| formula | space group | system | method | remark | result | measured |
|---|---|---|---|---|---|---|
| diamond (C) | - | (111) face, 6.2 Å film with H-terminated surfaces | HSE03 | - | theoretical smallest direct gap 3.494 eV | bulk C (diamond, Fd-3m): smallest direct gap = 7.3 eV |
| AlCu2InO4 | No. 10 | neutral Vac_O center (next to 1 Al and 1 Cu), 32-atom supercell under -0.8% (001) biaxial strain ({0001} of the parent hexagonal lattice) | PBE | - | theoretical widest gap near the Fermi level 1.548 eV; theoretical gap between filled and empty levels 1.548 eV | - |
| MgHgSe2 | R3m | (11-20) surface, 10.7 Å film | rVV10 | - | electron affinity 4.71 eV | - |
| InGaTe5 | I-4 | (100) surface, 11.9 Å film | PET-OMat-S (machine-learned potential) | doubtful: the cell isn't fully relaxed | surface energy 0.14 J/m2 | - |